Calculated properties

ordered Ga₀.₅Al₀.₅Sb (space group I4̄2d) was studied in r2SCAN+rVV10, where its ρ equals 4.90 g/cm³, its energy above the lowest-energy combination of other phases equals 4 meV/atom and its cohesion energy equals 3.31 eV/atom.

Within r2SCAN meta-GGA, Rb₂CaZnH₆ (space group Fm3̄m) is found to have a ρ of 3.18 g/cm³, an energy above the lowest-energy combination of other phases of 157 meV/atom and a cohesion energy of 2.18 eV/atom.

CuSbTe₂ (space group P6₃mc) was studied in r2SCAN+rVV10, where its ρ equals 6.53 g/cm³, its energy above the lowest-energy combination of other phases equals 40 meV/atom and its cohesion energy equals 3.05 eV/atom.

Ca₃NdNi₄ (space group R3̄m) was studied in r2SCAN meta-GGA, where its ρ equals 4.19 g/cm³ and its D(E_F) equals 0.57 per eV per atom.

LaRh₃Ge (space group P4mm) was studied in r2SCAN meta-GGA, where its ρ equals 9.41 g/cm³, its energy above the lowest-energy combination of other phases equals 73 meV/atom, its cohesion energy equals 5.52 eV/atom and its D(E_F) equals 0.81 per eV per atom.

AuOF (space group R3̄) was studied in r2SCAN+D4, where its ρ equals 8.68 g/cm³ and its energy above the lowest-energy combination of other phases equals -33 meV/atom.

Ta₂MoBeB₅ (space group C2) was studied in r2SCAN meta-GGA, where its ρ equals 10.46 g/cm³, its energy above the lowest-energy combination of other phases equals 72 meV/atom, its cohesion energy equals 6.83 eV/atom and its D(E_F) equals 0.31 per eV per atom.

Within r2SCAN+U, Sr₂MnFeO₆ (space group P6̄m2) is found to have a ρ of 5.32 g/cm³, an energy above the lowest-energy combination of other phases of 54 meV/atom and a D(E_F) of 0.26 per eV per atom.

Within r2SCAN meta-GGA, Cu₄CdIn (space group F4̄3m) is found to have a ρ of 9.21 g/cm³, an energy above the lowest-energy combination of other phases of 0 meV/atom, a cohesion energy of 3.20 eV/atom and a D(E_F) of 0.39 per eV per atom.

Cs₂NaLaBr₆ (space group I4/m) was studied in r2SCAN meta-GGA, where its ρ equals 3.89 g/cm³, its energy above the lowest-energy combination of other phases equals 8 meV/atom and its cohesion energy equals 3.57 eV/atom. Experiment gives Cs2NaLaBr6 (elpasolite) a density of 3.93 g/cm³ (single crystal, Ce-doped).

Within r2SCAN meta-GGA, CuNbO₃ (space group C2/m) is found to have a ρ of 4.93 g/cm³, an energy above the lowest-energy combination of other phases of 32 meV/atom and a cohesion energy of 5.91 eV/atom.

Within r2SCAN meta-GGA, Pd₃Tl (space group Pm3̄m) is found to have a ρ of 13.12 g/cm³, an energy above the lowest-energy combination of other phases of 35 meV/atom, a cohesion energy of 3.81 eV/atom and a D(E_F) of 0.86 per eV per atom.

Ac₂Pt (space group Pnma) was studied in r2SCAN meta-GGA, where its ρ equals 10.91 g/cm³, its energy above the lowest-energy combination of other phases equals 80 meV/atom, its cohesion energy equals 5.06 eV/atom and its D(E_F) equals 1.01 per eV per atom.

LiMoO2(PO4) (space group Fddd) was studied in r2SCAN meta-GGA, where its ρ equals 2.99 g/cm³ and its cohesion energy equals 5.30 eV/atom.

Cs₄Au₇Sn₂ (space group R3̄m) was studied in DFT (PBE), where its ρ equals 8.34 g/cm³, its energy above the lowest-energy combination of other phases equals -78 meV/atom, its cohesion energy equals 2.72 eV/atom and its D(E_F) equals 0.28 per eV per atom.

3R-AgCoO₂ was studied in r2SCAN meta-GGA, where its ρ equals 7.59 g/cm³, its energy above the lowest-energy combination of other phases equals -112 meV/atom and its cohesion energy equals 4.32 eV/atom.